Computed values

At the r²SCAN level, BaLaBS$_4$(0 0 1) (space group P2$_1$/m) (Ba termination above S) shows a surface formation energy of 0.45 J/m2.
At the r²SCAN level, MgP$_2$(1 0 0) (space group P4$_3$2$_1$2) (2 P termination above Mg) shows a surface formation energy of 1.03 J/m2.
At the r²SCAN level, Sc$_4$In$_2$O(0 0 1) (space group I4/mmm) (Sc termination above In) shows a surface formation energy of 0.77 J/m2.
According to r²SCAN, CsAgF$_3$(1 0 0) (space group I4/mcm) (F termination above CsAgF) has a surface formation energy of 0.32 J/m2.
At the r²SCAN level, the (111) surface of Ba2YTaO6 (space group Fm-3m) (ending in half a plane of Y over BaO3) shows a surface formation energy of 1.62 J/m2.
According to r²SCAN, Ba$_8$PtAu$_2$(0 0 1) (space group C2/m) (Au termination above 4 Ba) has a surface formation energy of 0.35 J/m2.
According to r²SCAN, ordered SrIn$_{0.5}$Al$_{1.5}$(0 1 0) (space group Cm) (Sr$_2$InAl$_3$ termination above Sr$_2$InAl$_3$) has a surface formation energy of 0.86 J/m2.
According to r²SCAN, antiperovskite Mn$_3$NiN(1 1 0) (space group Pm$\bar{3}$m) (a half layer of Mn termination above MnNiN) has a surface formation energy of 1.66 J/m2.
According to r²SCAN, HgWO$_4$(0 0 1) (space group C2/c) (a half layer of Hg termination above 2 O) has a surface formation energy of 0.55 J/m2.
According to r²SCAN, Yb$_2$MgSi$_2$(2 0 1) (space group P4/mbm) (Si termination above Yb) has a surface formation energy of 1.10 J/m2.
According to r²SCAN+rVV10, the (101) surface of GeF2 (space group P212121) (ending in Ge over F) has a surface formation energy of 0.21 J/m2.
According to r²SCAN, PaC$_2$(0 0 1) (space group I4/mmm) (C termination above Pa) has a surface formation energy of 1.71 J/m2.